Computed values

Task: estimate the r2SCAN50 result for In3GaP3As (space group No. 6) ((001)-plane biaxial strain: -1.5%).
Answer: calculated electronic band gap 3.53 eV

Q: What does evGW0@r2SCAN give for BaAlSiN3 (space group No. 4)?
A: The calculated electronic band gap is 4.18 eV.

Task: estimate the QSGW result for hexagonal BN (+2.4% [11-20]/[0001] shear strain) (remark: doubtful: the step to a band edge, which was taken from another method's bands, may not hold here).
Answer: calculated electronic band gap 6.84 eV
Experiment gives unstrained BN (hexagonal, P63/mmc) a band gap of 5.96 eV (indirect).

Task: estimate the QSGW result for hexagonal BaBr2 (+3% axial strain in the [1-100] direction).
Answer: calculated electronic band gap 6.56 eV

Q: What does r²SCAN give for Ti3Al (space group No. 69)?
A: The calculated electronic band gap is 0.00 eV.
In the lab, Ti3Al (P63/mmc) shows a band gap of 0 eV (metallic, no gap).

Task: estimate the GGA-PBEsol result for delafossite LuAgO2 (space group R-3m).
Answer: calculated electronic band gap 2.15 eV

Task: estimate the WC result for BaPtBiO6 (space group No. 149).
Answer: calculated electronic band gap 0.00 eV

Q: What does AM05 give for BaSrCrTaO6 (space group No. 216) (remark: not the ground state)?
A: The calculated electronic band gap is 0.76 eV.